Computed values

| crystal | space group | functional | average As-site bond length (3 nearest neighbors) [Å] |
|---|---|---|---|
| monoclinic Sr2CaMgCu4As4 | C2/m, monoclinic | r2SCAN | 2.419 |